1. ordered CoNiGe0.5Si0.5 (space group #99): r²SCAN (remark: doubtful) frequency of the lowest Γ-point optical mode (negative values denote imaginary frequencies) -364.8 cm^-1
2. ScRh4In3 (space group #166): GGA-PBEsol frequency of the lowest Γ-point optical mode (negative values denote imaginary frequencies) 95.51 cm^-1